[r2SCAN+rVV10] H/Ge(100), coverage 4.7 H nm⁻², adsorbed on the clean p(2×2) buckled-dimer reconstruction, 1.28 nm² surface cell (remark: from a provisional projection): mean H-Ge ICOHP (added H bonded to 1 Ge) = -6.05 eV, mean H-Ge bond order ICOBI (added H bonded to 1 Ge) = 0.93